Calculated properties

Compound, Space group, System, Method, Remark, Overall ΔE per removed atom [eV]
"HfO₂(1̄11) (monoclinic, fluorinated surface, 18.3 F/nm²)", -, "reaction Hf* + 4 F* + 4 CH3SH(g) → Hf vacancy + Hf(SCH3)4(g) + 4 HF(g) at a top Hf atom (originally bonded to 6 F; already out on the surface, 6.3 Å from its lattice site), rebuilt surface, 1.31 nm² simulation cell", r2SCAN+rVV10, "this method missed its lab check on which materials etch; the surface has many rebuilt forms, and lower ones may exist; the surface is metastable, as it has a lower form", 6.21
amorphous form of AlF₃, -, "reaction Al* + 3 F* + CO(g) → Al vacancy + AlF3(CO)(g) at a top Al atom (originally bonded to 5 F), 1.39 nm² surface cell", HSE06-D3(BJ)//r2SCAN+rVV10, not checked against measurements; one site of one small amorphous model, 3.24
amorphous form of HfOF₂, -, "reaction Hf* + 4 F* + 4 Sn(acac)2(g) → Hf vacancy + Hf(acac)4(g) + 4 SnF(acac)(g) at a top Hf atom (originally bonded to 6 F), 1.39 nm² surface cell", HSE06-D3(BJ)//r2SCAN+rVV10, r2SCAN+rVV10 missed its lab check on which materials etch; one site of one small amorphous model, 1.69
fluorinated rutile SnO₂(110) (9.3 F/nm²), -, "reaction Sn* + 4 F* + 2 H(Me2amd)(g) → Sn vacancy + SnF2(Me2amd)2(g) + 2 HF(g) (Me2amd = N,N'-dimethylacetamidinate) at a top Sn atom (originally bonded to 5 O and 1 F), 1.29 nm² surface cell", rev-vdW-DF2//r2SCAN+rVV10, r2SCAN+rVV10 missed its lab check on which materials etch; sensitive to the slab's thickness, 3.99
bulk LaCl3, P63/m, etch reaction LaCl3(s) + 3 HI(g) → LaI3(g) + 3 HCl(g), rev-vdW-DF2//r2SCAN+rVV10, only r2SCAN+rVV10 has a lab check's verdict, 3.38
FeF₃ bulk, R-3c, etch reaction FeF3(s) + 2 HCl(g) → FeFCl2(g) + 2 HF(g), RPBE//r2SCAN+rVV10, only r2SCAN+rVV10 has a lab check's verdict, 0.60
ZrF₄(1̄11) in the β phase, -, "reaction Zr* + 4 F* + 2 SiI4(g) → Zr vacancy + ZrF2I2(g) + 2 SiFI3(g) at a top Zr atom (originally bonded to 6 F), 1.80 nm² surface cell", rev-vdW-DF2//r2SCAN+rVV10, r2SCAN+rVV10 missed its lab check on which materials etch, 1.74
(1̄11) surface of HfF₄, -, "reaction Hf* + 4 F* + 3 HCl(g) → Hf vacancy + HfFCl3(g) + 3 HF(g) at a top Hf atom (originally bonded to 6 F), 1.78 nm² surface cell", HSE06-D3(BJ)//r2SCAN+rVV10, r2SCAN+rVV10 missed its lab check on which materials etch, 3.17
GaF₃ bulk, R-3c, etch reaction GaF3(s) + 2 C2H6(g) → GaF(C2H5)2(g) + 2 HF(g), ωB97M-V//r2SCAN+rVV10, only r2SCAN+rVV10 has a lab check's verdict, 4.38
SnF4(001), -, "reaction Sn* + 4 F* + DME(g) → Sn vacancy + SnF4(DME)(g) (DME = 1,2-dimethoxyethane) at a top Sn atom (originally bonded to 6 F), 1.65 nm² cell", rev-vdW-DF2//r2SCAN+rVV10, not checked against measurements, 1.92
MnCl₂ bulk, R-3m, etch reaction MnCl2(s) + CH3COOH(g) → MnCl(CH3COO)(g) + HCl(g), RPBE//r2SCAN+rVV10, only r2SCAN+rVV10 has a lab check's verdict, 1.16
ScF3(100) at its fivefold site, -, "reaction Sc* + 3 F* + CH3CN(g) → Sc vacancy + ScF3(CH3CN)(g) at a top Sc atom (originally bonded to 5 F), 1.62 nm² cell", RPBE//r2SCAN+rVV10, not checked against measurements; includes a rearrangement of the surface; the vacancy's form may be peculiar to r2SCAN+rVV10, 3.59
Al₂O₃ bulk, R-3c, etch reaction 1/2 Al2O3(s) + 3 HCl(g) + 2 THF(g) → AlCl3(THF)2(g) + 1.5 H2O(g), ωB97M-V//r2SCAN+rVV10, only r2SCAN+rVV10 has a lab check's verdict, -0.82